Computed values

The (110) surface of Bi(TeO3)I [P21/c] (ending in O over O (out of TeO2), Te, TeO (out of TeO2) and O, from the bulk band edges) was studied in HSE06, where its valence band maximum below the vacuum level equals 6.32 eV.
CoLi₂GeS₄(011) [Pc, No. 7] (terminated by half a plane of Li over S, from the bulk band edges) was studied in HSE06, where its valence band maximum below the vacuum level equals 6.72 eV.
The (10-10) surface of wurtzite ZnS [P63mc] (ending in ZnS over ZnS, from the bulk band edges) was studied in HSE06, where its valence band maximum below the vacuum level equals 6.79 eV. Measurements on ZnS (phase not stated) find an ionisation energy of 7.5 eV.
Within HSE06, Zn₂MgSe₃(331̄) [Cc, No. 9] (terminated by Zn2MgSe3 over Zn2MgSe3, from the bulk band edges) is found to have a valence band maximum below the vacuum level of 6.51 eV.
Within r2SCAN, Ti₂ZnSrO₆(010) [C2/c, No. 15] (terminated by Zn over 2 O and Sr, from the bulk band edges) is found to have a valence band maximum below the vacuum level of 6.03 eV.
V₆Fe₄Mg₃O₂₄(021) [P1̄, No. 2] (terminated by half a plane of O over O, O, O, O, half a plane of O and O, from the bulk band edges) was studied in HSE06, where its valence band maximum below the vacuum level equals 8.94 eV.
Within HSE06, Y₂VO₈P(110) [I4̄m2, No. 119] (terminated by 2 O over YP, from the bulk band edges) is found to have a valence band maximum below the vacuum level of 8.71 eV.
Within HSE06, the (100) surface of zinc-blende GeSi [F-43m] (ending in Si over Ge, from the bulk band edges) is found to have a valence band maximum below the vacuum level of 5.16 eV.